Relaxed structures from a DFT study of the reaction Al-O + H2 → Al-H + H-O of one molecule with one Al-O bond in amorphous HfAl2O5

They can include metastable forms, forms that only their symmetry keeps from distorting, and reference structures, such as a clean host or a free molecule. Many lattices were held, and may come from another functional. Learned potentials proposed many of the starting structures, and made any amorphous part.

A cell of the film after the reaction (28 Al, 2 H, 14 Hf and 70 O atoms), relaxed in r2SCAN+rVV10:
114
Lattice="10.4811 0.2632 -0.0373 0.2635 10.5905 -0.1359 -0.0382 -0.1349 10.8374" pbc="T T T"
O 6.515 5.876 0.01
Hf 4.664 6.886 -0.019
Hf 4.429 10.218 0.082
O 3.867 1.871 0.303
O 7.927 1.755 0.374
O 8.512 7.216 0.358
O 5.786 8.611 0.408
O 2.658 4.043 0.676
O 8.748 9.951 0.668
O 5.557 3.511 0.782
O 3.29 8.491 0.784
Al 9.658 8.397 0.937
Al 1.7 5.538 1.096
O 10.482 5.819 1.25
O 5.889 0.272 1.399
Hf 2.089 2.162 1.356
Al 7.506 6.298 1.441
O 9.836 2.228 1.685
Al 9.828 4.286 1.711
O 7.994 4.591 1.659
H 0.955 3.576 1.907
O 4.473 6.349 1.965
O 3.302 0.543 2.066
Al 6.252 9.11 2.091
Hf 5.151 1.931 2.222
Hf 8.323 0.728 2.281
H 10.463 2.082 2.432
Al 3.323 7.843 2.449
O 2.1 6.472 2.62
O 7.088 7.556 2.572
O 9.774 8.353 2.77
O 7.064 2.298 3.002
O 4.718 8.904 3.029
O 3.872 3.404 3.19
Al 4.645 5.116 3.219
O 7.479 9.953 3.169
O 10.073 0.287 3.284
O 2.252 9.03 3.33
O 1.562 1.907 3.392
Al 7.687 3.916 3.534
O 9.469 3.939 3.454
Al 3.7 10.311 3.503
O 6.309 5.047 3.771
Al 8.217 8.214 3.781
Al 0.561 8.802 3.851
O 4.966 0.812 4.02
Al 1.845 5.95 4.287
Al 2.508 3.063 4.403
O 1.265 4.324 4.482
Al 0.772 0.712 4.564
O 3.627 5.613 4.615
O 8.55 6.675 4.67
O 2.597 0.458 5.073
Al 10.06 3.89 5.117
O 0.822 7.166 5.099
O 7.889 9.161 5.281
Hf 6.406 0.292 5.391
O 8.042 4.114 5.399
O 0.494 9.766 5.385
Al 7.049 5.775 5.54
O 0.075 1.943 5.626
O 7.946 1.492 5.762
O 5.975 7.206 5.887
Al 9.719 6.665 6.046
O 3.115 3.296 6.113
Al 4.112 4.797 6.154
O 5.811 4.576 6.403
O 5.278 9.733 6.407
Al 3.589 10.383 6.38
O 10.284 5.039 6.503
O 2.911 8.771 6.533
O 5.587 1.694 6.754
Al 1.127 8.621 6.77
O 9.894 8.173 7.042
Hf 7.079 3.105 7.054
O 8.101 6.449 7.073
Hf 7.625 8.47 7.11
Hf 9.539 1.012 7.151
O 3.532 6.032 7.208
Hf 4.598 7.766 7.219
O 7.927 10.47 7.543
O 9.017 2.877 7.665
Al 2.55 2.846 7.795
O 0.858 10.104 7.798
O 3.124 0.879 7.866
O 0.956 2.12 8.232
Al 4.977 1.41 8.428
O 1.471 7.486 8.394
Hf 10.269 4.289 8.46
O 1.798 4.418 8.481
O 6.234 7.655 8.483
O 4.01 2.862 8.819
O 7.454 4.543 8.773
Al 2.717 5.93 8.827
Al 10.243 7.887 8.911
Al 1.564 0.552 9.003
O 6.608 2.152 9.052
O 9.784 6.158 9.068
O 8.516 8.545 9.086
O 3.797 7.682 9.181
O 9.275 0.844 9.296
Hf 7.722 6.5 9.307
O 5.624 10.565 9.324
O 4.237 5.141 9.696
Hf 7.77 10.586 9.66
O 2.694 9.925 9.807
Al 2.152 8.196 10.1
O 9.458 3.591 10.398
Al 4.053 3.528 10.476
Hf 7.219 3.517 10.519
O 2.27 6.363 10.587
O 0.384 8.246 10.579
O 1.006 1.295 10.671
Al 9.719 1.847 10.668

A cell of the film after the reaction (28 Al, 2 H, 14 Hf and 70 O atoms), relaxed in r2SCAN+rVV10:
114
Lattice="10.7023 0.4296 -0.0878 0.433 10.5513 0.0569 -0.091 0.0595 11.0292" pbc="T T T"
O 6.98 6.721 0.124
O 1.134 8.806 0.061
O 2.044 4.628 0.318
Al 9.466 4.572 0.284
Al 3.662 5.705 0.44
O 0.178 1.006 0.547
O 5.425 2.013 0.586
O 7.859 4.033 0.749
O 9.995 6.199 0.758
O 4.388 7.465 0.757
Al 3.927 1.186 1.188
O 2.453 2.113 1.222
Al 6.045 7.728 1.231
O 6.835 9.356 1.32
O 9.809 9.636 1.264
O 10.826 3.842 1.381
O 1.214 7.025 1.737
O 2.907 9.662 1.736
Al 10.594 2.176 2.152
Al 7.41 3.159 2.229
O 3.734 5.048 2.152
Al 8.375 9.257 2.212
Hf 1.04 9.023 2.279
Hf 2.068 3.808 2.419
O 8.89 2.199 2.549
O 8.544 7.532 2.522
O 4.272 0.595 2.779
Hf 10.427 6.643 2.776
O 6.684 4.67 2.87
O 6.009 7.043 2.853
O 6.566 1.857 3.125
H 3.424 2.75 3.187
Al 7.594 6.195 3.196
O 0.206 0.167 3.298
Al 4.995 4.965 3.354
Al 3.646 9.8 3.433
O 0.979 2.473 3.594
O 9.141 5.312 3.645
O 8.453 10.098 3.728
Al 4.968 1.89 3.843
O 1.255 5.193 3.827
O 2.373 8.51 3.822
Al 8.118 1.39 4.015
O 10.637 8.352 3.985
O 4.907 8.963 4.356
O 4.954 3.561 4.463
Al 1.081 1.055 4.588
Al 5.628 7.378 4.608
O 4.548 6 4.747
O 2.605 0.228 4.813
O 8.071 2.948 4.912
O 7.33 6.588 4.94
Al 9.529 9.551 5.087
Al 1.586 8.07 5.292
H 3.843 0.892 5.372
O 4.862 1.027 5.44
O 9.009 0.731 5.489
Hf 8.585 4.638 5.526
Al 1.29 4.916 5.561
O 2.588 3.82 6.067
O 10.595 4.555 6.139
Al 4.564 9.297 6.052
O 0.393 9.03 6.246
O 0.7 1.369 6.303
Hf 4.669 4.536 6.258
O 1.36 6.576 6.309
O 5.709 7.854 6.395
O 8.669 8.596 6.383
Al 7.474 7.166 6.649
O 2.935 8.676 6.601
O 6.753 4.771 6.655
Al 8.905 1.518 7.061
Al 1.878 2.545 7.061
O 9.063 6.258 7.099
Al 5.427 1.161 7.24
O 5.112 2.921 7.3
O 7.168 1.484 7.363
O 5.381 10.011 7.441
O 2.871 1.13 7.541
O 8.775 3.321 7.468
Hf 10.267 7.937 7.55
Hf 1.625 10.256 7.626
Al 6.909 3.292 7.725
O 3.899 5.619 7.739
Hf 2.737 7.053 8.179
O 9.982 0.67 8.287
Hf 10.044 4.717 8.293
O 6.942 7.173 8.332
Al 5.773 8.525 8.361
O 1.118 3.17 8.492
O 1.168 8.422 8.554
O 0.55 5.953 8.803
O 4.128 8.313 9.023
O 5.231 1.24 9.123
Al 3.446 0.937 9.255
O 6.543 3.647 9.401
O 9.518 8.228 9.545
O 2.335 10.555 9.555
O 8.506 5.574 9.734
O 6.821 9.116 9.708
Al 7.894 7.413 9.797
O 3.266 2.599 9.873
O 10.083 3.692 10.026
Al 4.984 3.091 10.127
O 2.539 6.841 10.278
Hf 10.266 10.746 10.446
O 8.031 0.89 10.534
Al 6.804 5.03 10.531
Hf 1.326 2.875 10.617
Hf 0.511 6.875 10.735
Hf 6.649 10.813 10.732
O 4.939 4.827 10.78
Hf 3.108 8.924 10.846
O 4.417 10.551 10.94

A cell of the film with the gas or its products, at a minimum along the reaction's path (28 Al, 2 H, 14 Hf and 70 O atoms), relaxed in r2SCAN+rVV10:
114
Lattice="10.7023 0.4296 -0.0878 0.433 10.5513 0.0569 -0.091 0.0595 11.0292" pbc="T T T"
O 6.894 6.744 0.031
Al 9.426 4.634 0.332
O 2.073 4.598 0.355
O 0.278 1.098 0.55
Al 3.627 5.725 0.464
O 5.463 1.865 0.556
O 9.99 6.264 0.696
O 4.359 7.44 0.796
O 7.788 4.165 0.885
Al 3.942 1.078 1.159
O 9.808 9.606 1.18
O 2.627 2.238 1.317
Al 6.025 7.657 1.261
O 6.828 9.282 1.272
H 5.36 3.882 1.534
O 10.818 3.955 1.519
O 1.215 7.062 1.667
O 2.9 9.742 1.707
H 5.343 3.339 2.053
Al 8.384 9.201 2.136
Al 10.642 2.228 2.183
O 3.687 5.144 2.217
Hf 1.014 9.038 2.233
Al 7.434 3.206 2.366
Hf 2.063 3.887 2.42
O 8.463 7.465 2.443
O 8.924 2.246 2.571
Hf 10.415 6.665 2.713
O 4.207 0.673 2.844
O 5.948 6.854 2.857
O 0.214 0.208 3.272
O 6.646 1.907 3.337
Al 7.6 6.215 3.329
O 6.83 4.585 3.359
Al 5.022 4.96 3.37
Al 3.596 9.785 3.4
O 1.18 2.445 3.594
O 8.462 10.067 3.624
O 1.234 5.225 3.813
O 9.199 5.431 3.804
O 10.542 8.378 3.802
O 2.319 8.484 3.767
Al 8.224 1.316 4.026
Al 5.064 1.657 4.045
O 4.474 3.371 4.194
O 4.829 8.916 4.276
Al 1.117 1.017 4.593
Al 5.572 7.41 4.698
O 4.621 5.917 4.844
O 3.022 10.674 4.939
O 7.27 6.709 5.006
Al 9.56 9.454 4.975
O 8.529 2.784 5.127
Al 1.794 8.1 5.361
O 8.984 0.537 5.461
O 5.2 0.658 5.491
Al 1.242 4.948 5.542
Hf 8.558 4.643 5.594
Al 4.535 9.732 5.917
O 2.494 3.812 6.047
O 0.464 1.385 6.23
Hf 4.532 4.365 6.216
O 10.641 4.526 6.24
O 0.459 8.979 6.159
O 1.384 6.58 6.278
O 8.745 8.595 6.344
O 5.806 8.229 6.392
O 6.687 4.569 6.496
Al 7.509 7.325 6.641
O 3.025 8.652 6.606
Al 9.033 1.7 6.776
Al 1.582 2.634 7.009
O 9.034 6.247 7.08
Al 5.628 1.055 7.203
O 5.121 2.765 7.189
O 7.321 1.486 7.359
O 2.604 1.249 7.45
Hf 10.321 7.914 7.483
O 8.761 3.409 7.555
Hf 1.592 10.259 7.587
Al 6.909 3.246 7.727
O 3.889 5.533 7.666
O 4.992 10.177 7.699
Hf 2.776 7.016 8.175
O 10.059 0.75 8.29
O 6.852 7.109 8.257
Al 5.698 8.544 8.251
Hf 10.004 4.753 8.39
O 1.18 8.386 8.522
O 1.079 3.213 8.568
O 0.552 5.963 8.793
Al 3.551 0.849 8.959
O 5.348 1.305 9.123
O 4.184 8.132 9.062
O 6.485 3.689 9.375
O 9.476 8.205 9.445
O 2.521 10.403 9.425
O 6.859 9.142 9.525
O 8.459 5.561 9.749
Al 7.825 7.427 9.702
O 3.276 2.438 9.849
Al 4.991 2.976 10.121
O 10.108 3.736 10.142
O 2.498 6.828 10.279
Hf 10.286 10.871 10.409
Al 6.751 5.047 10.52
O 8.051 0.934 10.589
Hf 1.395 2.869 10.627
Hf 0.464 6.995 10.665
Hf 6.677 10.756 10.69
O 4.893 4.753 10.849
Hf 3.143 8.914 10.809
O 4.515 10.434 10.937
O 1.051 8.965 11.038

A cell of the film with the gas or its products, at a minimum along the reaction's path (28 Al, 2 H, 14 Hf and 70 O atoms), relaxed in r2SCAN+rVV10:
114
Lattice="10.7023 0.4296 -0.0878 0.433 10.5513 0.0569 -0.091 0.0595 11.0292" pbc="T T T"
Al 9.421 4.716 0.302
O 2.05 4.614 0.35
Al 3.626 5.737 0.475
O 0.22 1.141 0.573
O 5.489 1.917 0.595
O 10.006 6.338 0.666
O 4.343 7.475 0.821
O 7.798 4.336 0.91
Al 3.945 1.145 1.14
O 9.796 9.611 1.14
O 2.597 2.246 1.331
Al 6.026 7.644 1.254
O 6.817 9.293 1.28
O 10.766 4.026 1.519
O 1.226 7.147 1.652
O 2.861 9.792 1.704
H 5.669 3.785 1.995
Al 8.392 9.189 2.103
Al 10.527 2.315 2.176
O 3.681 5.113 2.204
Hf 0.984 9.11 2.221
Al 7.256 3.336 2.304
Hf 2.051 3.916 2.404
O 8.47 7.469 2.428
O 8.769 2.31 2.505
H 6.438 1.038 2.724
Hf 10.444 6.704 2.689
O 4.28 0.643 2.792
O 5.998 6.705 2.781
O 0.063 0.276 3.293
Al 5.124 4.829 3.252
O 6.568 1.771 3.359
Al 7.656 6.21 3.351
Al 3.603 9.792 3.363
O 1.102 2.49 3.572
O 8.472 10.111 3.565
O 7.04 4.525 3.671
O 1.264 5.274 3.792
O 10.534 8.417 3.791
O 2.278 8.571 3.772
O 9.291 5.547 3.888
Al 8.343 1.333 4.014
Al 4.872 1.625 4.135
O 4.462 3.329 4.217
O 4.818 8.876 4.229
Al 1.098 1.051 4.55
O 4.648 5.842 4.749
Al 5.543 7.354 4.654
O 2.64 0.243 4.765
O 7.248 6.788 4.976
Al 9.528 9.45 4.967
O 8.592 2.748 5.12
Al 1.748 8.124 5.346
O 8.912 0.507 5.493
O 5.204 0.606 5.507
Hf 8.501 4.622 5.55
Al 1.226 4.967 5.517
Al 4.553 9.676 5.918
O 2.486 3.835 6.025
O 0.449 1.363 6.199
Hf 4.521 4.383 6.181
O 10.672 4.49 6.245
O 0.426 8.997 6.16
O 1.365 6.602 6.262
O 8.718 8.601 6.338
O 5.736 8.213 6.383
O 6.671 4.596 6.512
Al 7.495 7.326 6.622
O 2.989 8.722 6.566
Al 9.012 1.697 6.784
Al 1.514 2.679 6.971
O 9.031 6.243 7.031
Al 5.621 1.06 7.212
O 5.116 2.771 7.161
O 2.57 1.296 7.426
O 7.307 1.5 7.383
O 8.742 3.426 7.534
Hf 10.309 7.926 7.461
O 3.883 5.589 7.607
Hf 1.581 10.287 7.586
Al 6.891 3.265 7.743
O 4.975 10.192 7.705
Hf 2.757 7.03 8.182
O 6.847 7.135 8.235
Al 5.679 8.553 8.245
O 10.045 0.786 8.289
Hf 9.994 4.77 8.364
O 1.171 8.408 8.511
O 1.07 3.221 8.57
O 0.546 5.988 8.78
Al 3.527 0.914 8.923
O 5.322 1.337 9.128
O 4.165 8.153 9.06
O 6.498 3.701 9.4
O 9.469 8.245 9.41
O 2.533 10.44 9.416
O 6.856 9.17 9.498
O 8.462 5.609 9.721
Al 7.83 7.454 9.67
O 3.274 2.463 9.881
O 10.086 3.771 10.134
Al 4.987 3.035 10.166
O 2.492 6.853 10.283
Hf 10.257 10.917 10.402
Al 6.723 5.098 10.52
O 8.017 0.953 10.603
Hf 1.37 2.894 10.625
Hf 0.462 7.065 10.639
Hf 6.646 10.765 10.662
O 4.866 4.816 10.779
Hf 3.142 8.95 10.814
O 6.786 6.861 11.006
O 1.047 9.033 11.013
O 4.52 10.458 10.975

A cell of the film after the reaction (28 Al, 2 H, 14 Hf and 70 O atoms), relaxed in r2SCAN+rVV10:
114
Lattice="10.7023 0.4296 -0.0878 0.433 10.5513 0.0569 -0.091 0.0595 11.0292" pbc="T T T"
O 2.055 4.611 0.35
Al 9.423 4.719 0.303
Al 3.625 5.738 0.479
O 0.217 1.146 0.573
O 5.474 1.914 0.605
O 10.006 6.342 0.655
O 4.341 7.472 0.828
O 7.8 4.339 0.911
O 9.796 9.602 1.129
Al 3.937 1.129 1.16
O 2.596 2.244 1.318
Al 6.026 7.642 1.257
O 6.821 9.289 1.285
O 10.763 4.035 1.531
O 1.225 7.145 1.642
O 2.856 9.798 1.715
H 5.675 3.792 2
Al 8.396 9.182 2.102
Al 10.533 2.315 2.175
O 3.682 5.109 2.209
Hf 0.982 9.103 2.22
Al 7.263 3.344 2.306
Hf 2.053 3.912 2.402
O 8.466 7.46 2.418
O 8.777 2.318 2.51
H 6.45 1.042 2.7
Hf 10.442 6.698 2.68
O 4.254 0.653 2.822
O 5.995 6.703 2.787
O 0.057 0.27 3.292
O 6.573 1.771 3.342
Al 5.127 4.836 3.258
Al 7.657 6.213 3.356
Al 3.59 9.782 3.375
O 1.119 2.473 3.57
O 8.469 10.114 3.558
O 7.046 4.528 3.677
O 1.262 5.27 3.785
O 10.518 8.421 3.763
O 2.277 8.54 3.766
O 9.292 5.555 3.897
Al 8.346 1.332 4.008
Al 4.895 1.635 4.135
O 4.482 3.334 4.226
O 4.817 8.875 4.232
Al 1.085 1.038 4.557
Al 5.542 7.356 4.661
O 2.605 0.197 4.798
O 4.648 5.845 4.759
O 7.247 6.787 4.981
Al 9.536 9.451 4.955
O 8.572 2.746 5.122
Al 1.774 8.122 5.355
O 8.914 0.505 5.486
O 5.205 0.609 5.503
Al 1.225 4.971 5.511
Hf 8.491 4.624 5.552
Al 4.551 9.679 5.917
O 2.484 3.837 6.016
O 0.44 8.999 6.145
O 0.42 1.369 6.199
Hf 4.519 4.38 6.189
O 10.677 4.486 6.243
O 1.361 6.601 6.258
O 8.73 8.602 6.328
O 5.748 8.228 6.384
O 6.667 4.593 6.52
Al 7.5 7.337 6.621
O 3.008 8.695 6.58
Al 9.017 1.705 6.769
Al 1.488 2.695 6.957
O 9.033 6.243 7.029
Al 5.631 1.056 7.209
O 5.115 2.763 7.166
O 2.549 1.308 7.405
O 7.314 1.498 7.385
O 8.743 3.428 7.533
Hf 10.315 7.924 7.453
O 3.879 5.581 7.617
Hf 1.574 10.291 7.586
Al 6.892 3.262 7.749
O 4.969 10.201 7.699
Hf 2.764 7.034 8.185
O 6.849 7.14 8.232
Al 5.681 8.559 8.245
O 10.051 0.785 8.296
Hf 9.991 4.775 8.367
O 1.172 8.41 8.508
O 1.064 3.226 8.566
O 0.545 5.991 8.778
Al 3.523 0.938 8.883
O 5.317 1.329 9.134
O 4.174 8.153 9.066
O 6.497 3.694 9.407
O 9.467 8.246 9.401
O 2.56 10.439 9.404
O 6.857 9.175 9.496
O 8.457 5.607 9.718
Al 7.83 7.454 9.669
O 3.272 2.473 9.858
O 10.09 3.776 10.136
Al 4.982 3.033 10.175
O 2.491 6.856 10.284
Hf 10.247 10.922 10.409
Al 6.722 5.097 10.52
O 8.009 0.958 10.616
Hf 1.376 2.896 10.617
Hf 0.462 7.077 10.633
Hf 6.637 10.762 10.671
O 4.866 4.815 10.785
Hf 3.149 8.954 10.817
O 6.783 6.861 11.005
O 1.052 9.044 11.009
O 4.532 10.436 11.018

A cell of the film after the reaction (28 Al, 2 H, 14 Hf and 70 O atoms), relaxed in r2SCAN+rVV10:
114
Lattice="10.4811 0.2632 -0.0373 0.2635 10.5905 -0.1359 -0.0382 -0.1349 10.8374" pbc="T T T"
Hf 4.735 6.875 0.01
H 9.863 10.129 -0.001
O 6.605 5.91 0.068
Hf 4.403 10.178 0.079
O 3.749 1.794 0.334
O 7.999 1.797 0.417
O 8.732 7.219 0.433
O 5.863 8.617 0.359
O 9.086 10.057 0.628
O 5.491 3.456 0.789
O 3.329 8.43 0.764
O 2.453 3.862 0.866
Al 9.959 8.363 1.054
Al 1.728 5.501 1.19
O 5.869 0.294 1.313
Hf 1.891 1.93 1.394
O 10.206 2.472 1.448
O 10.585 5.486 1.521
Al 7.646 6.342 1.476
O 7.97 4.591 1.739
H 0.932 8.774 1.666
Al 9.705 4.114 1.883
O 4.478 6.32 1.979
Al 6.352 9.155 2.033
O 3.244 0.462 2.096
Hf 5.091 1.904 2.212
Hf 8.479 0.955 2.32
Al 3.389 7.823 2.458
O 7.113 7.576 2.575
O 2.121 6.479 2.675
O 9.745 8.263 2.904
O 7.707 10.018 2.937
O 7.009 2.314 3.001
O 4.824 8.908 2.956
O 10.256 0.431 3.121
O 3.983 3.435 3.283
Al 4.66 5.139 3.284
O 1.64 2.008 3.429
Al 0.635 9.029 3.389
O 9.362 3.629 3.537
O 2.431 8.964 3.454
Al 3.773 10.249 3.539
Al 7.596 3.893 3.637
O 6.311 5.11 3.84
Al 8.228 8.23 3.808
O 5.006 0.766 4.006
Al 2.554 3.156 4.402
O 1.209 4.332 4.442
Al 1.827 5.971 4.35
Al 0.847 0.754 4.561
O 3.605 5.606 4.668
O 8.514 6.698 4.742
O 2.638 0.463 5.068
Al 10.06 3.836 5.146
O 0.529 9.694 5.14
O 7.695 9.205 5.21
O 7.997 4.14 5.449
O 0.893 6.993 5.406
Hf 6.346 0.358 5.485
Al 7.019 5.796 5.573
O 0.083 1.904 5.651
O 7.928 1.52 5.752
O 5.94 7.222 5.935
O 3.071 3.306 6.142
Al 9.73 6.649 6.08
Al 4.081 4.784 6.199
O 5.776 4.591 6.408
Al 3.544 10.353 6.39
O 10.24 4.992 6.504
Al 1.082 8.551 6.538
O 2.897 8.738 6.525
O 5.238 9.751 6.465
O 5.542 1.758 6.799
O 9.789 8.24 6.987
Hf 9.508 1.044 7.129
Hf 7.042 3.167 7.103
O 8.067 6.44 7.121
Hf 7.542 8.446 7.062
O 3.55 5.971 7.307
Hf 4.537 7.736 7.269
O 7.815 10.479 7.506
O 0.837 10.085 7.632
O 8.974 2.903 7.65
O 3.086 0.892 7.847
Al 2.509 2.817 7.816
O 0.898 2.091 8.208
O 1.45 7.414 8.334
Al 4.909 1.415 8.448
Hf 10.261 4.3 8.438
O 1.782 4.374 8.524
O 6.192 7.628 8.511
O 7.265 4.571 8.777
Al 10.215 7.935 8.788
Al 1.541 0.463 8.923
O 3.956 2.853 8.88
Al 2.644 5.909 8.887
O 9.765 6.189 9.014
O 6.593 2.101 9.107
O 8.436 8.575 9.069
O 3.754 7.561 9.23
O 9.211 0.845 9.251
Hf 7.748 6.538 9.33
O 5.556 10.553 9.294
Hf 7.675 10.642 9.583
O 2.731 9.842 9.71
O 4.102 5.082 9.918
Al 2.117 8.152 10.061
O 9.323 3.643 10.21
O 0.329 8.376 10.36
O 0.969 1.116 10.539
Hf 7.16 3.543 10.527
Al 9.737 1.947 10.556
Al 3.909 3.435 10.585
O 2.056 6.334 10.623
